Simulation summary

Task: estimate the DFT (LDA) result for TiSiO₄ (No. 150).
Answer: minimum optical phonon frequency ω_min at the Γ point (imaginary modes negative) -35.29 cm⁻¹

Task: estimate the DFT-PBE result for Hf₃Ru₂ (No. 176).
Answer: formation enthalpy -0.21 eV/atom

Q: What does DFT-PBE give for Li₂AgAuPd₂O₄ (No. 25) (+2% biaxial strain in the (100) plane, other dimensions held)?
A: The mean nearest-neighbour (NN) spacing is 2.081 Å, the distance from silver to the closest atom in its first coordination shell is 2.286 Å and the longest Ag–X distance (X = first-shell neighbor) is 2.287 Å.

Q: What does DFT-PBE give for NaLiNbO₂ (No. 8)?
A: The DOS near E_F (about ±0.4 eV) is 0.316 states/eV per atom.